First-principles data

HSE06 run on V4C3 (#12) finished: energy of formation = -0.61 eV/atom
OFR2 run on InAuCu (#74) finished: energy of formation = -0.09 eV/atom
PBEsol run on In2Sc3P3N2 (C2/m) finished: energy of formation = -0.80 eV/atom
r2SCAN+SOC run on Al6VTi (#123) finished: energy of formation = -0.39 eV/atom
LDA run on NiPtAgTa (#119) (remark: doubtful: it includes the strain energy of another functional's geometry) finished: energy of formation = -0.18 eV/atom
r²SCAN run on ordered In0.5Ga0.5AsO4 (#2) finished: energy of formation = -1.54 eV/atom
r²SCAN run on GaMg2SbN4 (#31) (remark: doubtful: two programs disagree under PBEsol) finished: energy of formation = -0.56 eV/atom
r²SCAN run on Al4CuSi (#166) finished: energy of formation = -0.04 eV/atom
LAK run on IrTiGe (#216) finished: energy of formation = -0.76 eV/atom
r²SCAN run on BaSiCl5F (#107) finished: energy of formation = -2.05 eV/atom
MACE-MPA-0 (machine-learned potential) run on ordered In0.75Ga0.25P0.25Sb0.75 (#38) finished: energy of formation = -0.10 eV/atom
HSE06 run on Pt6WTi (#187) finished: energy of formation = -0.65 eV/atom